Computed values

Crystal & System & Functional & Remark & ETS − EIS, with the reactants adsorbed separately as the initial state [eV] \\
\hline
reaction Ir(MeCp)(cod)* + O* → Ir(cyclo[C(CH2)CHCHCHCH])(cod)* + OH* on Ir(211) precovered with 7.7 O per nm² & 1.82 nm² cell, cod: 1,5-cyclooctadiene & r2SCAN+rVV10//rev-vdW-DF2 & the same calculation in rev-vdW-DF2 missed its lab check on clean surfaces' barriers; an adsorbed state may be short-lived & 1.25 \\
the reaction Rh(MeCp)(chd)* + H* → Rh(chd)* + MeCpH* on Rh(100) & MeCpH: 1-methylcyclopentadiene, chd: 1,3-cyclohexadiene & RPBE//rev-vdW-DF2 & an adsorbed state has a lower form, perhaps behind a barrier; the path may rise further; only an estimate, as no saddle converged & 0.27 \\